Simulation summary

[RPBE ΔSCF on r2SCAN+rVV10 geometries] bare NiAl(110), surface Ni atom (bonded to 6 Al and 3 Ni, and to 2 N of the adsorbate; 0.1 Å below the adsorbate-free surface's top heavy atom) beside intact adsorbed N2O, coverage 1.08 per nm² (remark: its lab check passed, but had no case like this; at best metastable, as a reacted form is lower): Fermi-referenced Ni 2p3/2 XPS binding energy calibrated to a single measured peak = 852.58 eV, XPS chemical shift of Ni 2p3/2 from the substrate component = -0.30 eV
[PBEsol ΔSCF on r2SCAN+rVV10 geometries] clean (010) face of orthorhombic NiSi (Pnma, shortest axis b), surface Ni atom (bonded to 5 Si, and to N of the adsorbate; 1.7 Å below the adsorbate-free surface's top heavy atom) beside reacted NO (split into N (on Ni and Si) and O (on Si)), θ = 0.89 nm⁻² (remark: its lab check passed, but had no case like this; the thin slab distorts; the surface is metastable, as it has a lower form; its calibration, in a metal, may not carry over; other products may be lower): Fermi-referenced Ni 2p3/2 XPS binding energy calibrated to a single measured peak = 853.20 eV